Calculated properties

crystal & symmetry & system & method & result \\
\hline
AlGaTeS & P3m1 & - & r2SCAN+rVV10 and r2SCAN & frequency of the most intense IR-active phonon 321 cm-1; integrated intensity of the strongest infrared absorption band 815 km/mol; total infrared absorption intensity 1072 km/mol; highest polar LO phonon frequency 413 cm-1 \\
Ca5FeO6 & C2/m & at 600 K & r2SCAN+U & frequency at 50% cumulative lattice thermal conductivity 71 cm-1; frequency at 90% cumulative lattice thermal conductivity 324 cm-1 \\